With HSE06, we obtain for Se-site Sb (site 2 of 5) in Cd8S3Se5 [P3m1, no. 156] (1 in 15) (remark: doubtful: the k-mesh, or the interpolation on it, may be too coarse) a total spin moment m_s of the cell of 0.000 μB and a max. atomic spin moment m_s of 0.000 μB.
Calculations on Cd-site In (site 3 of 3) in Cd5MgTe6 [P2, no. 3] (1 in 10) with mBEEF (remark: doubtful) yield a total spin moment m_s of the cell of 0.492 μB and a max. atomic spin moment m_s of 0.133 μB.
Calculations on a neutral Na-site vacancy in NaFrH2 [P4/nmm, no. 129] (32-atom cell) with r²SCAN+rVV10 (remark: doubtful: the moment doesn't fit the electron count, so bands are partly filled on this k-mesh) yield a total spin moment m_s of the cell of 0.778 μB and a max. atomic spin moment m_s of 0.121 μB.
Calculations on Sn-site Bi in ilmenite SnCdO3 (1 in 8) with LAK yield a total spin moment m_s of the cell of 0.926 μB and a max. atomic spin moment m_s of 0.144 μB.
Calculations on a neutral In vacancy (site 1 of 3) in In3Ga4AlN8 [P3m1] (48-atom cell) with PBEsol (remark: doubtful: the moment doesn't fit the electron count, so bands are partly filled on this k-mesh) yield a total spin moment m_s of the cell of 2.483 μB and a max. atomic spin moment m_s of 0.574 μB.
With LDA, we obtain for a neutral Al-site vacancy (site 4 of 4) in Al5Ga3As8 [Cm, no. 8] (32-atom cell) (remark: doubtful) a total spin moment m_s of the cell of 0.000 μB and a max. atomic spin moment m_s of 0.000 μB.
With PBEsol, we obtain for Sr-site Ag in SnSr2O4 [P42/ncm, no. 138] (1 in 8) a total spin moment m_s of the cell of 1 μB and a max. atomic spin moment m_s of 0.309 μB.
Calculations on Cd-site Cu (site 1 of 2) in Zn2Cd2Se3Te [R3m, no. 160] (1 in 8) with PBEsol (remark: doubtful) yield a total spin moment m_s of the cell of 0.186 μB and a max. atomic spin moment m_s of 0.050 μB.
With r2SCAN, we obtain for Sn-site Mo in SnS2 [Fd-3m, no. 227] (1 in 16) a total spin moment m_s of the cell of 2 μB and a max. atomic spin moment m_s of 1.454 μB.
With PBEsol+D3(BJ), we obtain for Si substituting for Sb in K4Cu2SbBi [Amm2] (1 in 4) (remark: doubtful: the moment doesn't fit the electron count, so bands are partly filled on this k-mesh) a total spin moment m_s of the cell of 0.833 μB and a max. atomic spin moment m_s of 0.331 μB.
With HLE17, we obtain for Mn substituting for B in wurtzite BP [P63mc] (1 in 36) (remark: doubtful: the moment doesn't fit the electron count, so bands are partly filled on this k-mesh) a total spin moment m_s of the cell of 4.11 μB and a max. atomic spin moment m_s of 3.672 μB.
With LDA, we obtain for Tl-site Cd (site 2 of 2) in Tl2ScLaSe4 [P2/m, no. 10] (1 in 8) (remark: doubtful) a total spin moment m_s of the cell of 0.279 μB and a max. atomic spin moment m_s of 0.119 μB.
With PBEsol, we obtain for Hf-site Lu in Nb3HfO6 [R-3, no. 148] (1 in 4) (remark: doubtful: the moment doesn't fit the electron count, so bands are partly filled on this k-mesh) a total spin moment m_s of the cell of 0.725 μB and a max. atomic spin moment m_s of 0.047 μB.
With PBEsol, we obtain for Ga-site Pb (site 2 of 2) in Ga4BaO7 [Pmn21, no. 31] (1 in 16) a total spin moment m_s of the cell of 1 μB and a max. atomic spin moment m_s of 0.271 μB.
With r²SCAN+D3(BJ)-ATM, we obtain for a neutral Mg vacancy (site 3 of 3) in Mg6VZnO8 [P4/mmm] (32-atom cell) a total spin moment m_s of the cell of 4 μB and a max. atomic spin moment m_s of 1.608 μB.
Calculations on In-site Mo in InCuTe2 [I-42d, no. 122] (1 in 8) with PBEsol yield a total spin moment m_s of the cell of 1 μB and a max. atomic spin moment m_s of 0.749 μB.
With r2SCAN, we obtain for N-site C (7-fold site) in Sr3Li4Si2N6 [C2/m, no. 12] (1 in 18) a total spin moment m_s of the cell of 1 μB and a max. atomic spin moment m_s of 0.423 μB.
Calculations on Ga substituting for Zn in ZnTe [P6422] (1 in 12) with PBEsol (remark: doubtful) yield a total spin moment m_s of the cell of 0.211 μB and a max. atomic spin moment m_s of 0.038 μB.
Calculations on a neutral Li-site vacancy (site 1 of 2) in ULi3O4 [I4/mmm, no. 139] (40-atom cell) with PBEsol+SOC (remark: doubtful: the moment doesn't fit the electron count, so bands are partly filled on this k-mesh) yield a total spin moment m_s of the cell of 3.26 μB, a max. atomic spin moment m_s of 0.763 μB and a largest orbital moment magnitude on any atom of 1.021 μB.
With r²SCAN+D3(BJ), we obtain for Zr-site vanadium in scheelite ZrGeO4 (1 in 8) a total spin moment m_s of the cell of 1 μB and a max. atomic spin moment m_s of 0.972 μB.
Calculations on a neutral P-site vacancy in ZnCuP2O7 [C2, no. 5] (33-atom cell) with r²SCAN+D4 yield a total spin moment m_s of the cell of 6 μB and a max. atomic spin moment m_s of 1.406 μB.
Calculations on O-site As in La2MgGeO6 [R-3, no. 148] (1 in 18) with r2SCAN (remark: doubtful) yield a total spin moment m_s of the cell of 0.125 μB and a max. atomic spin moment m_s of 0.043 μB.
Calculations on P at a substitutional site (site 1 of 2) in C [R-3m, no. 166] (1 in 64) with optB88-vdW (remark: doubtful: the moment doesn't fit the electron count, so bands are partly filled on this k-mesh) yield a total spin moment m_s of the cell of 0.588 μB and a max. atomic spin moment m_s of 0.120 μB.
With TPSSh, we obtain for Hg substituting for Ga in InGaSe3 [C2/m] (1 in 6) (remark: doubtful) a total spin moment m_s of the cell of 0.500 μB and a max. atomic spin moment m_s of 0.079 μB.
With r2SCAN, we obtain for a neutral Sc-site vacancy (site 2 of 4) in Al3Sc5N8 [P-4, no. 81] (32-atom cell) a total spin moment m_s of the cell of 1 μB and a max. atomic spin moment m_s of 0.184 μB.
With BEEF-vdW, we obtain for O-site P (site 3 of 4) in La2Be2O5 [C2/c, no. 15] (1 in 20) a total spin moment m_s of the cell of 1 μB and a max. atomic spin moment m_s of 0.282 μB.
With r²SCAN+rVV10, we obtain for a neutral Mn-site vacancy (site 2 of 2) in Mn3Rb2S4 [Ibam, no. 72] (36-atom cell) (remark: not the ground state) a total spin moment m_s of the cell of 53 μB and a max. atomic spin moment m_s of 4.328 μB.
With PBEsol, we obtain for W-site Er in scheelite-type WBaO4 (1 in 4) a total spin moment m_s of the cell of 6 μB and a max. atomic spin moment m_s of 3.134 μB.
With PBEsol, we obtain for Sn substituting for Al in SrAl2S4 [Cccm] (1 in 12) a total spin moment m_s of the cell of 1 μB and a max. atomic spin moment m_s of 0.183 μB.
With PBEsol, we obtain for Pd-site Co in PdRaO3 [P63mc, no. 186] (1 in 6) a total spin moment m_s of the cell of 1 μB and a max. atomic spin moment m_s of 0.599 μB.
Calculations on Sn-site Ag in SnSrO3 [Imma, no. 74] (12.5% Ag) with r2SCAN yield a total spin moment m_s of the cell of 1 μB and a max. atomic spin moment m_s of 0.329 μB.
With vdW-DF-C09, we obtain for Ge substituting for As (6-fold site) in BaAs2O6 [C2/c] (1 in 8) (remark: doubtful) a total spin moment m_s of the cell of 0.332 μB and a max. atomic spin moment m_s of 0.042 μB.